According to r2SCAN+rVV10, the band of the antisymmetric N-H stretch of weakly hydrogen-bonded NH2 bonded to Al (3 modes per cell) at the reacting site after the step N-H* + HfCl4 → N-HfCl3* + HCl on AlN(10-10) fully covered with Al–NH2 and N–H groups (one adsorbate per top-layer Al or N) (supercell cross-section 0.9 nm²) (remark: noisy force constants; the product may have lower forms) has an interatomic force constant along the bond axis, from the Cartesian Hessian of 41.1 eV/Å².

At the r2SCAN+rVV10 level, the band of the symmetric N-C stretch of CH3 bonded to N (mixed with the rock of CH3 bonded to N; one mode per cell) at the reacting site after the step O-H* + SiMe3(NMe2) → O-SiMe2(NMe2)* + CH4 on OH-terminated amorphous SiO2 (4.1 OH nm⁻²) (supercell cross-section 1.5 nm²) (remark: one small patch, and a learned potential made the glass; noisy force constants; the product may have lower forms) shows an interatomic force constant along the bond axis, from the Cartesian Hessian of 18.3 eV/Å² and a fraction of the band's vibrational character from the assigned motion of 47 %.